Relaxed structures from a DFT study of Ir on Si's site at the 90° Shockley partial in Si (Fd-3m)

They can include metastable forms and reference structures, such as a clean host or a free molecule. Learned potentials proposed many of the starting structures, and made any amorphous part.

The defect in the dipole's cell (IrSi575, charge -1), relaxed in r2SCAN:
576
Lattice="18.8602 -18.9094 0.0129 21.0645 18.9094 -0.0214 0 0 15.3992" pbc="T T T"
Si 19.631 -16.15 0.013
Si 21.82 -15.346 0.016
Si 15.049 -13.023 0.01
Si 21.736 -12.987 0.013
Si 17.273 -12.216 0.014
Si 23.921 -12.154 0.012
Si 10.543 -9.889 0.017
Si 17.256 -9.848 0.013
Si 23.905 -9.809 0.01
Si 19.484 -9.055 0.012
Si 19.526 -6.694 0.014
Si 26.146 -6.676 0.001
Si 8.26 -5.888 0.01
Si 15.071 -5.904 0.008
Si 21.756 -5.898 0.012
Si 28.358 -5.904 0.015
Si 28.429 -3.556 0.025
Si 15.175 -3.535 0.009
Si 21.875 -3.541 0.015
Si 3.676 -2.758 0.014
Si 17.451 -2.76 0.011
Si 24.111 -2.743 0.006
Si 17.752 -0.41 0.02
Si 24.422 -0.399 0.006
Si 1.072 0.395 0.017
Si 19.995 0.395 0.008
Si 20.265 2.746 0.015
Si 26.993 2.706 0.027
Si 7.336 2.792 0.001
Si 13.744 2.893 0.019
Si 29.314 3.371 0.027
Si 22.514 3.54 0.02
Si 36.18 3.52 -0.007
Si 15.954 3.603 0.01
Si 29.352 5.783 0.028
Si 16.014 5.939 0.006
Si 22.619 5.899 0.011
Si 31.59 6.612 -0.001
Si 18.226 6.708 0.004
Si 24.864 6.674 0.018
Si 24.892 9.041 0.006
Si 18.247 9.055 -0.002
Si 13.845 9.838 0.014
Si 20.455 9.848 -0.004
Si 27.13 9.82 0.015
Si 13.818 12.174 0.031
Si 20.42 12.204 -0.014
Si 27.104 12.197 -0.001
Si 22.629 12.994 -0.01
Si 22.532 15.353 -0.018
Si 3.34 -0.398 0.075
Si 7.627 0.428 0.071
Si 13.352 0.61 0.268
Si 31.171 -0.321 0.821
Si 11.136 0.615 1.259
Si 33.379 -0.546 1.716
Si 11.724 -3.43 1.808
Si 10.576 2.867 1.761
Si 16.301 -16.153 1.925
Si 18.506 -15.351 1.936
Si 18.412 -12.994 1.935
Si 25.024 -12.952 1.922
Si 13.885 -12.269 1.936
Si 20.621 -12.2 1.935
Si 13.889 -9.874 1.93
Si 20.596 -9.843 1.934
Si 27.192 -9.803 1.904
Si 9.429 -9.053 1.942
Si 16.13 -9.069 1.94
Si 29.411 -9.074 1.919
Si 22.805 -9.04 1.936
Si 16.17 -6.691 1.944
Si 22.84 -6.689 1.937
Si 29.409 -6.749 1.921
Si 9.436 -6.646 1.93
Si 18.419 -5.909 1.941
Si 25.055 -5.903 1.927
Si 31.562 -5.873 1.935
Si 11.689 -5.831 1.87
Si 25.153 -3.553 1.934
Si 4.833 -3.536 1.943
Si 18.53 -3.545 1.947
Si 31.521 -3.493 1.91
Si 33.744 -2.852 1.895
Si 20.784 -2.751 1.939
Si 14.063 -2.705 1.913
Si 21.039 -0.398 1.945
Si 23.299 0.397 1.92
Si 37.666 0.394 1.865
Si 16.97 2.75 1.938
Si 23.609 2.745 1.948
Si 4.07 2.763 1.931
Si 32.715 3.359 1.925
Si 19.196 3.542 1.941
Si 6.223 3.612 1.904
Si 12.711 3.729 1.923
Si 32.709 5.778 1.921
Si 19.299 5.897 1.93
Si 25.98 5.874 1.946
Si 12.733 6.037 1.927
Si 14.948 6.739 1.93
Si 21.522 6.695 1.934
Si 8.342 6.78 1.861
Si 28.265 9.017 1.94
Si 14.951 9.068 1.927
Si 21.556 9.055 1.924
Si 17.151 9.848 1.919
Si 23.781 9.845 1.927
Si 17.114 12.192 1.905
Si 23.755 12.21 1.918
Si 19.306 12.991 1.908
Si 25.98 13.006 1.923
Si 19.205 15.343 1.891
Si 21.39 16.145 1.901
Si 21.051 18.502 1.899
Si 27.367 -2.777 1.954
Si 7.058 -2.707 1.955
Si 14.536 -0.376 2.014
Si 27.58 -0.42 1.958
Si 4.472 0.415 1.996
Si 16.756 0.395 1.969
Si 30.358 2.631 2.033
Si 25.894 3.503 1.959
Si 28.248 6.615 1.961
Si 6.786 -0.34 2.105
Si 29.754 0.335 2.476
Si 11.238 -0.343 3.469
Si 34.326 0.364 3.691
Si 9.464 3.687 3.695
Si 26.09 -9.064 3.839
Si 12.776 -9.038 3.848
Si 12.796 -6.637 3.827
Si 28.31 -6.026 3.846
Si 34.811 -3.605 3.838
Si 10.663 -2.651 3.756
Si 36.604 -0.409 3.783
Si 1.08 0.402 3.827
Si 33.987 2.716 3.828
Si 13.685 2.781 3.83
Si 36.209 3.535 3.831
Si 15.995 5.896 3.849
Si 9.448 6.013 3.762
Si 11.641 6.779 3.847
Si 18.239 9.034 3.838
Si 11.638 9.101 3.847
Si 20.446 9.836 3.846
Si 13.843 9.861 3.832
Si 13.817 12.202 3.824
Si 20.414 12.193 3.833
Si 27.146 12.25 3.845
Si 16.016 12.964 3.834
Si 22.62 12.986 3.839
Si 22.518 15.344 3.827
Si 18.106 16.148 3.815
Si 19.634 -16.147 3.861
Si 21.822 -15.344 3.867
Si 15.063 -13.01 3.857
Si 21.728 -12.992 3.861
Si 17.286 -12.213 3.861
Si 23.921 -12.192 3.857
Si 10.547 -9.878 3.864
Si 17.263 -9.849 3.86
Si 23.89 -9.848 3.857
Si 19.488 -9.06 3.861
Si 19.526 -6.699 3.862
Si 26.097 -6.736 3.852
Si 15.059 -5.874 3.867
Si 21.751 -5.903 3.862
Si 8.324 -5.808 3.864
Si 28.33 -3.718 3.861
Si 15.136 -3.496 3.875
Si 21.86 -3.548 3.863
Si 8.311 -3.391 3.854
Si 3.654 -2.766 3.856
Si 24.086 -2.757 3.86
Si 30.457 -2.826 3.946
Si 17.432 -2.746 3.875
Si 3.319 -0.406 3.86
Si 17.725 -0.396 3.937
Si 24.293 -0.402 3.872
Si 13.438 0.422 3.908
Si 19.992 0.396 3.901
Si 26.511 0.364 3.862
Si 20.268 2.747 3.87
Si 26.982 2.697 3.908
Si 7.29 2.895 3.856
Si 15.905 3.545 3.858
Si 22.516 3.543 3.869
Si 29.351 5.818 3.922
Si 22.625 5.907 3.859
Si 31.605 6.626 3.855
Si 18.21 6.683 3.852
Si 24.87 6.691 3.862
Si 24.907 9.064 3.852
Si 27.15 9.858 3.855
Si 29.321 3.419 3.987
Si 7.697 0.603 4.123
Si 29.861 -0.624 4.625
Si 9.903 0.607 5.124
Si 27.675 -0.614 5.626
Si 10.441 2.852 5.628
Si 11.715 -3.437 5.743
Si 33.714 -2.795 5.748
Si 33.45 -0.428 5.685
Si 37.715 0.4 5.706
Si 8.352 6.75 5.714
Si 14.934 9.04 5.748
Si 17.122 12.155 5.742
Si 19.221 15.343 5.739
Si 21.109 18.511 5.742
Si 16.295 -16.154 5.784
Si 18.502 -15.357 5.79
Si 18.409 -12.998 5.79
Si 25.017 -12.944 5.797
Si 13.94 -12.209 5.785
Si 20.618 -12.208 5.79
Si 20.587 -9.852 5.789
Si 13.916 -9.833 5.773
Si 27.193 -9.826 5.759
Si 9.43 -9.052 5.791
Si 22.794 -9.06 5.783
Si 29.399 -9.061 5.785
Si 16.152 -9.049 5.785
Si 16.186 -6.682 5.783
Si 22.819 -6.714 5.789
Si 29.4 -6.739 5.788
Si 9.436 -6.65 5.787
Si 31.607 -6.002 5.79
Si 18.432 -5.905 5.789
Si 25.029 -5.944 5.781
Si 11.684 -5.835 5.766
Si 31.588 -3.681 5.793
Si 4.815 -3.552 5.776
Si 25.09 -3.611 5.792
Si 18.544 -3.546 5.791
Si 27.296 -2.903 5.779
Si 20.796 -2.75 5.795
Si 7.025 -2.71 5.769
Si 14.026 -2.698 5.825
Si 21.072 -0.4 5.819
Si 4.3 0.405 5.819
Si 23.308 0.405 5.819
Si 16.956 2.746 5.791
Si 4.067 2.771 5.782
Si 23.6 2.754 5.801
Si 19.19 3.535 5.791
Si 25.874 3.528 5.807
Si 32.861 3.511 5.789
Si 6.226 3.629 5.8
Si 12.655 3.585 5.755
Si 12.699 5.932 5.758
Si 19.295 5.895 5.78
Si 25.97 5.895 5.795
Si 32.783 5.883 5.778
Si 14.913 6.699 5.76
Si 21.522 6.688 5.784
Si 28.225 6.668 5.813
Si 21.554 9.048 5.773
Si 28.256 9.051 5.789
Si 17.144 9.814 5.759
Si 23.779 9.836 5.777
Si 23.748 12.201 5.766
Si 19.307 12.986 5.753
Si 25.971 12.992 5.769
Si 21.406 16.146 5.753
Si 6.515 -0.375 5.881
Si 16.604 0.403 5.866
Si 30.638 2.687 5.891
Si 14.276 -0.337 5.957
Si 31.281 0.387 6.126
Si 9.809 -0.374 7.311
Si 34.832 -3.643 7.638
Si 10.409 -2.683 7.598
Si 26.774 0.339 7.635
Si 34.518 0.363 7.601
Si 9.459 3.675 7.588
Si 9.437 5.999 7.641
Si 19.628 -16.152 7.721
Si 21.818 -15.35 7.721
Si 15.067 -13.002 7.717
Si 21.731 -12.992 7.716
Si 17.288 -12.205 7.719
Si 23.917 -12.161 7.714
Si 10.55 -9.868 7.72
Si 17.263 -9.839 7.716
Si 23.898 -9.819 7.712
Si 12.786 -9.056 7.701
Si 19.489 -9.052 7.716
Si 26.106 -9.037 7.686
Si 12.819 -6.669 7.679
Si 19.527 -6.69 7.72
Si 26.133 -6.697 7.703
Si 8.26 -5.887 7.711
Si 15.077 -5.897 7.712
Si 21.756 -5.898 7.718
Si 28.347 -5.936 7.716
Si 28.396 -3.594 7.725
Si 8.185 -3.513 7.698
Si 15.18 -3.53 7.713
Si 21.868 -3.538 7.726
Si 3.676 -2.758 7.717
Si 17.458 -2.756 7.719
Si 24.105 -2.748 7.721
Si 17.765 -0.407 7.738
Si 24.462 -0.403 7.692
Si 36.725 -0.413 7.653
Si 1.067 0.394 7.739
Si 20.015 0.393 7.74
Si 20.267 2.746 7.722
Si 27.024 2.701 7.697
Si 34.011 2.7 7.717
Si 7.333 2.791 7.701
Si 13.741 2.894 7.718
Si 29.334 3.444 7.747
Si 22.516 3.538 7.73
Si 36.219 3.542 7.705
Si 15.95 3.608 7.706
Si 29.358 5.836 7.722
Si 16.01 5.946 7.695
Si 22.619 5.899 7.716
Si 31.609 6.64 7.704
Si 11.641 6.743 7.68
Si 18.224 6.709 7.702
Si 24.864 6.675 7.724
Si 24.892 9.043 7.708
Si 11.64 9.067 7.684
Si 18.245 9.054 7.692
Si 13.859 9.793 7.684
Si 20.453 9.849 7.694
Si 27.128 9.823 7.72
Si 13.851 12.112 7.68
Si 20.418 12.205 7.685
Si 27.102 12.2 7.702
Si 16.032 12.931 7.66
Si 22.627 12.996 7.691
Si 22.532 15.355 7.686
Si 18.12 16.132 7.661
Si 30.616 -2.88 7.757
Si 3.337 -0.399 7.785
Si 7.622 0.426 7.77
Si 13.35 0.61 7.968
Si 31.2 -0.647 8.235
Si 11.133 0.614 8.957
Si 33.341 -0.632 9.356
Si 11.722 -3.428 9.509
Si 10.574 2.866 9.46
Si 18.504 -15.354 9.648
Si 18.412 -12.995 9.643
Si 25.02 -12.958 9.625
Si 13.891 -12.263 9.641
Si 20.621 -12.2 9.641
Si 13.893 -9.869 9.634
Si 20.598 -9.842 9.639
Si 27.185 -9.818 9.608
Si 9.43 -9.051 9.648
Si 16.133 -9.065 9.644
Si 29.399 -9.09 9.625
Si 22.808 -9.037 9.639
Si 29.401 -6.768 9.632
Si 16.175 -6.688 9.648
Si 22.848 -6.685 9.641
Si 9.436 -6.644 9.632
Si 31.625 -6.103 9.638
Si 18.424 -5.905 9.647
Si 25.065 -5.897 9.632
Si 11.688 -5.83 9.573
Si 31.648 -3.81 9.608
Si 4.831 -3.537 9.646
Si 25.17 -3.545 9.645
Si 33.782 -2.922 9.579
Si 14.062 -2.703 9.614
Si 37.658 0.386 9.636
Si 23.635 2.739 9.644
Si 4.069 2.76 9.634
Si 16.966 2.76 9.639
Si 32.73 3.375 9.637
Si 19.194 3.546 9.643
Si 6.22 3.608 9.606
Si 12.708 3.729 9.622
Si 32.717 5.791 9.627
Si 19.295 5.901 9.631
Si 25.991 5.861 9.639
Si 12.732 6.037 9.627
Si 14.949 6.733 9.626
Si 21.52 6.696 9.635
Si 8.338 6.769 9.563
Si 28.267 9.015 9.644
Si 14.955 9.058 9.623
Si 21.553 9.056 9.624
Si 17.153 9.842 9.617
Si 23.779 9.845 9.628
Si 17.118 12.183 9.607
Si 23.752 12.21 9.62
Si 19.307 12.987 9.611
Si 25.978 13.006 9.626
Si 19.207 15.338 9.6
Si 21.391 16.143 9.609
Si 21.047 18.499 9.634
Si 16.299 -16.159 9.651
Si 18.539 -3.54 9.655
Si 27.393 -2.774 9.66
Si 7.056 -2.708 9.656
Si 20.796 -2.746 9.654
Si 14.533 -0.374 9.716
Si 21.109 -0.398 9.664
Si 27.658 -0.424 9.677
Si 4.473 0.413 9.702
Si 16.752 0.403 9.672
Si 23.409 0.385 9.659
Si 30.381 2.674 9.73
Si 25.922 3.484 9.652
Si 28.255 6.612 9.676
Si 6.787 -0.341 9.807
Si 29.889 0.351 9.821
Si 11.235 -0.343 11.166
Si 9.464 3.683 11.396
Si 26.102 -9.045 11.541
Si 12.794 -6.642 11.529
Si 30.623 -2.99 11.518
Si 10.661 -2.651 11.456
Si 36.48 -0.435 11.504
Si 34.111 0.264 11.469
Si 1.088 0.402 11.544
Si 13.684 2.783 11.53
Si 36.161 3.498 11.541
Si 9.447 6.007 11.464
Si 11.639 6.772 11.549
Si 18.234 9.038 11.544
Si 24.909 9.057 11.549
Si 20.443 9.837 11.548
Si 20.41 12.193 11.539
Si 27.146 12.246 11.546
Si 16.02 12.946 11.54
Si 22.617 12.983 11.542
Si 22.514 15.34 11.534
Si 18.098 16.14 11.522
Si 19.638 -16.147 11.569
Si 21.825 -15.34 11.57
Si 15.04 -13.04 11.564
Si 21.733 -12.987 11.564
Si 17.268 -12.228 11.566
Si 23.926 -12.183 11.56
Si 10.545 -9.89 11.568
Si 17.258 -9.86 11.564
Si 23.901 -9.835 11.559
Si 19.487 -9.061 11.564
Si 12.771 -9.045 11.551
Si 19.535 -6.699 11.565
Si 26.124 -6.708 11.556
Si 28.335 -5.972 11.558
Si 15.056 -5.876 11.569
Si 21.764 -5.893 11.566
Si 8.322 -5.809 11.565
Si 28.39 -3.641 11.583
Si 34.813 -3.626 11.555
Si 15.134 -3.497 11.576
Si 21.889 -3.537 11.571
Si 8.31 -3.392 11.554
Si 3.651 -2.768 11.561
Si 17.429 -2.744 11.576
Si 24.126 -2.736 11.575
Si 3.323 -0.408 11.568
Si 17.732 -0.393 11.631
Si 24.476 -0.396 11.617
Si 13.432 0.425 11.606
Si 20.007 0.396 11.593
Si 33.928 2.649 11.556
Si 20.277 2.748 11.565
Si 27.018 2.698 11.603
Si 7.291 2.892 11.557
Si 22.528 3.539 11.563
Si 15.901 3.554 11.561
Si 29.36 5.777 11.626
Si 15.991 5.906 11.556
Si 22.629 5.903 11.556
Si 31.597 6.611 11.563
Si 18.207 6.688 11.554
Si 24.877 6.681 11.557
Si 11.636 9.092 11.552
Si 13.859 9.804 11.557
Si 27.151 9.852 11.558
Si 13.847 12.121 11.571
Si 26.775 0.343 11.707
Si 29.339 3.369 11.737
Si 30.51 -0.692 11.806
Si 7.702 0.602 11.823
Si 9.906 0.607 12.826
Si 10.443 2.852 13.329
Si 11.713 -3.44 13.441
Si 33.705 -2.78 13.444
Si 33.011 -0.493 13.449
Si 37.664 0.382 13.391
Si 8.352 6.75 13.414
Si 19.207 15.341 13.449
Si 21.079 18.506 13.436
Si 16.279 -16.166 13.481
Si 18.49 -15.362 13.489
Si 18.407 -13.001 13.49
Si 25.019 -12.943 13.497
Si 13.884 -12.269 13.485
Si 20.618 -12.202 13.489
Si 13.891 -9.876 13.472
Si 20.598 -9.841 13.489
Si 27.193 -9.826 13.459
Si 9.427 -9.06 13.491
Si 16.131 -9.073 13.484
Si 29.395 -9.062 13.486
Si 22.81 -9.034 13.483
Si 9.434 -6.656 13.486
Si 16.177 -6.699 13.481
Si 22.856 -6.679 13.488
Si 29.396 -6.74 13.493
Si 31.601 -6.023 13.504
Si 18.425 -5.913 13.485
Si 25.075 -5.879 13.481
Si 11.681 -5.839 13.465
Si 31.606 -3.712 13.5
Si 4.817 -3.554 13.476
Si 18.543 -3.552 13.486
Si 25.201 -3.526 13.488
Si 20.797 -2.751 13.489
Si 7.026 -2.711 13.47
Si 14.022 -2.699 13.523
Si 27.422 -2.719 13.504
Si 21.09 -0.401 13.501
Si 4.313 0.406 13.517
Si 23.336 0.399 13.498
Si 16.956 2.748 13.488
Si 4.073 2.772 13.481
Si 23.611 2.751 13.497
Si 32.7 3.362 13.492
Si 19.191 3.537 13.485
Si 25.884 3.521 13.504
Si 6.23 3.63 13.5
Si 12.656 3.584 13.456
Si 32.719 5.774 13.479
Si 12.701 5.93 13.461
Si 19.295 5.896 13.479
Si 25.974 5.886 13.492
Si 28.234 6.643 13.515
Si 14.913 6.698 13.482
Si 21.523 6.687 13.48
Si 14.933 9.039 13.489
Si 21.554 9.047 13.472
Si 28.258 9.032 13.488
Si 17.142 9.818 13.47
Si 23.78 9.832 13.474
Si 17.115 12.159 13.46
Si 23.749 12.197 13.464
Si 19.301 12.985 13.46
Si 25.971 12.99 13.468
Si 21.395 16.145 13.457
Si 6.523 -0.376 13.582
Si 28.096 -0.421 13.591
Si 16.596 0.405 13.554
Si 30.493 2.303 13.63
Si 14.271 -0.336 13.651
Ir 30.583 -0.072 13.97
Si 9.813 -0.375 15.013
Si 34.382 0.33 15.213
Si 10.41 -2.684 15.298
Si 30.56 -2.599 15.283
Si 36.631 -0.42 15.315
Si 26.709 0.36 15.35
Si 9.462 3.678 15.288
Si 9.439 6.002 15.341
Si 12.777 -9.069 15.397
Si 26.112 -9.02 15.383
Si 12.815 -6.68 15.375
Si 34.793 -3.62 15.354
Si 8.186 -3.513 15.397
Si 33.963 2.669 15.385
Si 11.643 6.746 15.38
Si 11.641 9.07 15.383
Si 16.012 12.953 15.372
Si 18.091 16.135 15.365
